{"compound": "NbNi4Ga", "space_group": "C2/m", "method": "r2SCAN", "minimum first-shell distance around Ni [Å]": 2.522, "longest Ni–neighbour distance in the first coordination sphere [Å]": 2.737}